{"compound": "MgGaAlO4", "space_group": "Cm", "system": "Pb substituting for Al (6-fold site), 1 in 8", "method": "r2SCAN+rVV10", "total spin moment ms of the cell [μ_B]": 1, "largest atomic spin magnetic moment [μ_B]": 0.188}
{"compound": "Hf3S2SeTe3", "space_group": "R3", "system": "sheet, 4 layers", "method": "HSEsol", "theoretical band gap [eV]": 0.31}
{"compound": "Pt2FeZr5", "space_group": "No. 55", "system": "(100) facet, 10.7 Å thick", "method": "DFT (LDA)", "remark": "doubtful: it includes the strain energy of another functional's geometry", "specific surface energy [J m⁻²]": 1.84}
{"compound": "Pt6Ba2GeAs", "space_group": "No. 166", "method": "DFT (PBEsol)", "atomic volume [Å3/atom]": 21.3}
{"compound": "La8Ag2Al", "space_group": "C2/m", "system": "(110) surface, 4.9 Å film", "method": "r2SCAN+SOC", "specific surface energy [J m⁻²]": 0.81}
{"compound": "ZrY3O", "space_group": "No. 166", "system": "Hf substitutional on Zr, 1 out of 7", "method": "DFT (r2SCAN)", "energy of substitution [eV]": 0.20}
{"compound": "ordered YTe0.5Se0.5", "space_group": "No. 99", "system": "I substitutional on Te, 1 out of 8", "method": "DFT (LDA)", "density of states within about 0.4 eV of the Fermi energy [states/eV per atom]": 0.530}
{"compound": "SnZn2Sc2", "space_group": "No. 127", "system": "neutral missing Sc atom, supercell size: 30 atoms, reference: pure elements", "method": "DFT (PBEsol)", "defect formation enthalpy ΔHf [eV]": 3.02}
{"compound": "ordered Ga0.75Al0.25As", "space_group": "No. 38", "method": "DFT (r2SCAN)", "crystal density [g cm⁻³]": 4.882, "mean nearest-neighbor separation [Å]": 2.454, "unit cell dimension a [Å]": 4.012, "b [Å]": 8.021, "c-axis length [Å]": 11.33, "average nearest-neighbor distance around As (CN = 4) [Å]": 2.455}
{"compound": "AlGaBaS4", "space_group": "No. 125", "system": "neutral Ga-on-Al antisite defect, 28-atom simulation cell", "method": "hybrid DFT (HSE06)", "theoretical largest spacing between adjacent energy levels near the Fermi level [eV]": 3.799, "theoretical HOMO-LUMO gap [eV]": 3.799}
{"compound": "In3Y9O2", "space_group": "No. 164", "system": "neutral missing O atom, 28-atom simulation cell", "method": "DFT (r2SCAN)", "average outward displacement of the defect's nearest neighbors [Å]": 0.034, "maximum change in position of a host atom [Å]": 0.089}
{"compound": "Ba5Sr3Ca2Zn2", "space_group": "Imm2", "method": "DFT (PBEsol)", "formation enthalpy [eV per atom]": -0.04}
{"compound": "Ru2Sr2As2N", "space_group": "No. 12", "system": "P substitutional on As, 1 out of 8", "method": "PET-OMAD-S (machine-learned potential)", "energy of substitution [eV]": -0.46}
{"compound": "La3Sb2S", "space_group": "No. 164", "system": "(10-10) facet, 7.7 Å thick", "method": "DFT (r2SCAN)", "mean nearest-neighbor separation [Å]": 2.970, "film thickness t from the outermost nuclear positions [Å]": 6.432, "separation of the closest pair of atoms [Å]": 2.771}
{"compound": "ordered AlAs0.5Sb0.5", "space_group": "No. 8", "system": "neutral missing Al atom (next to 1 Al, 2 As and 4 Sb), supercell size: 32 atoms, reference: pure elements", "method": "DFT (r2SCAN)", "remark": "doubtful: it includes the strain energy of another functional's geometry", "defect formation enthalpy ΔHf [eV]": 0.47}
{"compound": "Ag3Pd2Mg3", "space_group": "No. 189", "system": "(10-10) facet, 18.8 Å thick", "method": "DFT (r2SCAN)", "theoretical band gap [eV]": 0.00}